Simulation summary

BaCuTiO4 (space group I4mm), at 6 GPa | GGA-PBEsol | change in volume -3.655 %
Ti3ReS8 (space group P-6m2), at 0.5 GPa | PBE+D3(BJ) | largest spin moment on one atom 0.231 μB
W$_{3}$MoO$_{12}$ (space group Pmm2), +1.6% biaxial strain in the (001) plane, other dimensions held | GGA-PBEsol | mean in-plane stress, positive in tension 7.963 GPa
antifluorite Na$_{2}$O, +2.4% biaxial strain in the (110) plane | GGA-PBEsol | lowest optical phonon at the zone centre (negative if imaginary) 221.8 cm⁻¹ | mean electronic relative permittivity 3.301 | long-wavelength refractive index (mean over directions) 1.817